We ran r2SCAN on the (100) surface of NiPSe in P213 (no spin) and found that its E_surf is 0.50 J m⁻².
We ran r2SCAN on C4Sc4Ta in C2/m and found that its cell volume per atom is 13.8 Å³/atom.
When AsDy15O24 in R3 is calculated with r2SCAN, the energy gain upon hole self-trapping is 0.96 eV and the hole polaron level depth (ε_pol − E_VBM) is 2.03 eV.
We ran HSE06 on Ca2O4Sr in P4/nmm and found that its calculated minimum vertical gap between the valence and conduction bands is 4.50 eV.
We ran HSE06 on NbRbSSe in P63mc and found that its calculated minimum vertical gap between the valence and conduction bands is 1.49 eV and its calculated band gap in the presence of spin-orbit coupling is 1.22 eV.
We ran r²SCAN+rVV10 on ordered Ba1.5Sr0.5CuScO3Te in P4mm and found that its ΔH_f is -2.65 eV per atom.
We ran HSE06 on F8PdSn in P-1 and found that its calculated minimum vertical gap between the valence and conduction bands is 3.59 eV and its calculated band gap in the presence of spin-orbit coupling is 3.52 eV.
We ran r2SCAN on the Hf3NSi3TaW(11-20) surface in P-6c2 and found that its E_surf is 2.28 J m⁻².
We ran r2SCAN on Ag2S in P212121 and found that its magnetic moment is 0.00 μ_B/atom.
When interstitial Ag in Mg16SnTe18 in P3 is calculated with r²SCAN+rVV10 (remark: in a cell of 35 atoms, may include the filling of a band), the binding energy of an extra silver atom to the host lattice is -0.05 eV.
We ran HSE06 with spin-orbit coupling on CuGeP3Si in Cc and found that its calculated E_g is 0.77 eV.
We ran r2SCAN on the (100) surface of LiAl2TaW2N6 in C2221 and found that its ionization potential is 4.00 eV.
We ran HSE06 on GeNa4Te4 in P-421c and found that its calculated minimum vertical gap between the valence and conduction bands is 1.28 eV and its calculated band gap in the presence of spin-orbit coupling is 1.20 eV.
When AgGdHg22Mg8Te32 in Cm is calculated with r²SCAN+rVV10, the ΔH_f is -0.40 eV per atom.
We ran r2SCAN on the (331) surface of Pd2ZnSi in Fm-3m and found that its work function φ is 4.81 eV.
We ran r²SCAN+rVV10 on Ca2TeSe in R-3m and found that its ΔH_f is -2.11 eV per atom.
When In4Ra3Se5 in P-3m1 is calculated with r²SCAN+rVV10, the calculated density is 6.34 g/cm^3, the decomposition energy ΔE_d (compound minus competing phases) is 83 meV/atom and the E_coh is 3.71 eV per atom.
When Sn2Te5 in R-3m is calculated with r²SCAN+rVV10, the magnetic moment is 0.00 μ_B/atom.
We ran r2SCAN on GeSc in Pnma and found that its magnetic moment is 0.00 μ_B/atom.
When Cd3CuGdHg7Se8Te4 in P1 is calculated with r²SCAN+rVV10 (remark: the magnetic order is undecided), the max. atomic moment is 7.00 μ_B, the magnetic polarization J is 0.11 T and the energy by which FM order is favored over the best competing order is 0.0 meV per magnetic atom.
When Ca3Se4Sn in Cmmm is calculated with the study of doping limits (r²SCAN+rVV10, against HSE06's band edges), the p-type Fermi-level pinning energy above the valence-band maximum is -0.52 eV, the n-type doping limit below the conduction band minimum is 1.31 eV and the higher of the two doping limits, each measured into the gap from its band edge is 1.31 eV.
We ran r2SCAN on Ge15Ni16Te in Pm and found that its cell volume per atom is 13.7 Å³/atom.
When the Cs2Pd3RhTe6(0001) surface in R-3m (slab: large) is calculated with r2SCAN, the r²SCAN adsorption energy of OH is 0.54 eV, the r²SCAN adsorption energy of OOH is 3.88 eV and the r2SCAN adsorption energy difference (OH minus OOH) is -3.33 eV.
We ran r2SCAN on a neutral missing Si atom in CN4Si2 in Aea2 (in the silicon-rich limit) and found that its E_f is 9.63 eV.
We ran HSE06 on NaV2O4F in Pmmn and found that its ΔH_f is -2.66 eV per atom.
We ran r²SCAN+rVV10 on the La3LiSnTe3(110) surface in Cc and found that its E_surf is 0.67 J m⁻².
When Ge3LuSc2 in Cmcm is calculated with r2SCAN, the calculated density is 6.78 g/cm^3, the decomposition energy ΔE_d (compound minus competing phases) is 6 meV/atom, the E_coh is 4.89 eV per atom and the N(E_F) is 0.44 per eV per atom.
When a missing Br atom in Al3Br2Li3Sb2Te2 in P-4m2 is calculated with a hydrogen-like model (on r²SCAN+rVV10's band mass) (remark: a hydrogen-like estimate), the donor ionisation energy E_C − E_D calculated with DD-RSH-CAM is 0.09 eV and the ΔE between deepest V_anion level and nearest band edge (DD-RSH-CAM) is 0.09 eV.
When a neutral Ga vacancy in TiCoPtGa in F-43m (Ga-rich) is calculated with r2SCAN, the E_f is 2.51 eV.
When the K2O4W(100) surface in C2/m is calculated with r2SCAN, the E_surf is 0.28 J m⁻².
When CoLa16Te15 in Im-3m is calculated with r²SCAN+rVV10, the cell volume per atom is 33.5 Å³/atom.
We ran r2SCAN on MnSi15N32 in R-3 and found that its calculated density is 4.34 g/cm^3 and its E_coh is 5.31 eV per atom.